First-principles data

Task: estimate the SevenNet-l3i5 (machine-learned potential) result for rhombohedral Au2In2BiSb in R3m (remark: without LO-TO splitting).
Answer: top optical phonon 119 cm-1

Task: estimate the DFT (PBEsol) result for triclinic Zn4SeS3Br4 in P1 (remark: without LO-TO splitting).
Answer: top optical phonon 453 cm-1

Q: What does PET-MAD-S 1.6 (machine-learned potential) give for Mo2IrAl9 in P312 (remark: without LO-TO splitting)?
A: The top optical phonon is 375 cm-1.

Task: estimate the r2SCAN meta-GGA result for tetragonal Zn4SeS2Te in I-4 ((100) plane strained biaxially by -1%) (remark: without LO-TO splitting).
Answer: top optical phonon 308 cm-1

Q: What does HSE06 hybrid DFT give for tetragonal Li2RaGeSe4 in I-42m ((001) plane strained biaxially by +1.6%) (remark: without LO-TO splitting)?
A: The top optical phonon is 286 cm-1.

Q: What does DFT (PBEsol) give for trigonal Ta3MoGa2C2 in P3m1 (remark: without LO-TO splitting)?
A: The top optical phonon is 687 cm-1.

Q: What does PET-MAD-S 1.6 (machine-learned potential) give for monoclinic VMoSi3Ge in Cm (remark: without LO-TO splitting)?
A: The top optical phonon is 401 cm-1.

Q: What does DFT (PBEsol) give for MgPtPdSn in F-43m (remark: without LO-TO splitting)?
A: The top optical phonon is 254 cm-1.

Q: What does PET-OMat-S+D3(BJ) (machine-learned potential) give for rhombohedral MgCd3Sn2O8 in R-3m (remark: without LO-TO splitting)?
A: The top optical phonon is 646 cm-1.

Q: What does r2SCAN meta-GGA give for triclinic BaCu2SiS3Se in P1 (remark: without LO-TO splitting)?
A: The top optical phonon is 512 cm-1.

Task: estimate the DFT-LDA result for L12 TiCo3 in Pm-3m (remark: without LO-TO splitting).
Answer: top optical phonon 303 cm-1

Task: estimate the r2SCAN meta-GGA result for tetragonal W5Mo in P4/mmm (remark: without LO-TO splitting).
Answer: top optical phonon 251 cm-1